Calculated properties

Task: estimate the RPBE on rescaled r2SCAN geometries result for P trapped at a vacancy of Al in RhAl (space group Pm-3m) (remark: not checked against measurements; the small cell strains the interstitial, raising its energy).
Answer: log10 of the vacancies per host atom needed to trap half of the P (100 °C) -59.4, log10 of the vacancies per host atom needed to trap half of the P (400 °C) -32.9 and log10 of the vacancies per host atom needed to trap half of the P (800 °C) -20.7